Simulation summary

At the DFT (PBEsol) level, ReRu (P3m1) (+3% biaxial strain in the (0001) plane) shows a calculated band-gap energy of 0.0 eV.